DFT results

r2SCAN+rVV10 gives BiCrS2 (P21/m) a magnitude of e²qQ/h at the Cr site of 2.45 MHz and a highest nuclear quadrupole resonance frequency of chromium of 1.24 MHz.
r²SCAN predicts that ZnAg2Ba2O2Se2 (Cmce) has a magnitude of e²qQ/h at the O site of 4.49 MHz, a highest nuclear quadrupole resonance frequency of oxygen of 1.32 MHz, a Vzz at the Se nucleus of 10.2 ×10²¹ V/m² and an EFG asymmetry parameter η at the Se site of 0.00.
r²SCAN predicts that TiCrCuSe4 (Imma) has a magnitude of e²qQ/h at the Cr site of 3.68 MHz, a highest nuclear quadrupole resonance frequency of chromium of 2.02 MHz, a Vzz at the Ti nucleus of 1.30 ×10²¹ V/m², an EFG asymmetry parameter η at the Ti site of 0.53, a magnitude of e²qQ/h at the Ti site of 7.74 MHz and a highest nuclear quadrupole resonance frequency of titanium of 1.61 MHz.
r²SCAN gives In3Mg2Sr (P63/mmc) a magnitude of e²qQ/h at the Mg site of 4.65 MHz and a highest nuclear quadrupole resonance frequency of magnesium of 1.39 MHz.
r²SCAN gives AcRa2SbO6 (R-3) a magnitude of e²qQ/h at the Sb site of 0.602 MHz, a highest nuclear quadrupole resonance frequency of antimony of 0.181 MHz, a Vzz at the O nucleus of 6.08 ×10²¹ V/m², an EFG asymmetry parameter η at the O site of 0.09, a magnitude of e²qQ/h at the O site of 3.77 MHz and a highest nuclear quadrupole resonance frequency of oxygen of 1.13 MHz.
r2SCAN+U predicts that CoRh2TiO6 (R3) has a magnitude of e²qQ/h at the Ti site of 13.2 MHz and a highest nuclear quadrupole resonance frequency of titanium of 2.83 MHz.
r²SCAN predicts that NH4CsCl2 (I41/amd) has a magnitude of e²qQ/h at the N site of 0.177 MHz, a highest nuclear quadrupole resonance frequency of nitrogen of 0.133 MHz, a Vzz at the H nucleus of 3.15 ×10²¹ V/m², an EFG asymmetry parameter η at the H site of 0.04, a magnitude of e²qQ/h at the H site of 0.217 MHz and a highest nuclear quadrupole resonance frequency of hydrogen of 0.165 MHz.
r²SCAN predicts that Ga3RuSr (C2/m) has a magnitude of e²qQ/h at the Ru site of 17.3 MHz and a highest nuclear quadrupole resonance frequency of ruthenium of 5.13 MHz.
r2SCAN+U predicts that Rb2NaCu2F7 (I4/mmm) has a magnitude of e²qQ/h at the Na site of 0.172 MHz, a highest nuclear quadrupole resonance frequency of sodium of 0.086 MHz, a Vzz at the Cu nucleus of 29.4 ×10²¹ V/m², an EFG asymmetry parameter η at the Cu site of 0.00, a magnitude of e²qQ/h at the Cu site of 157 MHz and a highest nuclear quadrupole resonance frequency of copper of 78.3 MHz.
r²SCAN predicts that InScSr (P63/mmc) has a magnitude of e²qQ/h at the Sc site of 15.7 MHz, a highest nuclear quadrupole resonance frequency of scandium of 3.37 MHz, a Vzz at the In nucleus of 12.3 ×10²¹ V/m², an EFG asymmetry parameter η at the In site of 0.00, a magnitude of e²qQ/h at the In site of 230 MHz and a highest nuclear quadrupole resonance frequency of indium of 38.3 MHz.
r²SCAN gives SnAgGe2Se4 (Fmm2) a magnitude of e²qQ/h at the Ge site of 11.5 MHz and a highest nuclear quadrupole resonance frequency of germanium of 1.80 MHz.
r2SCAN+rVV10 predicts that CrSc3Na4Te8 (R-3m) has a magnitude of e²qQ/h at the Cr site of 1.45 MHz and a highest nuclear quadrupole resonance frequency of chromium of 0.727 MHz.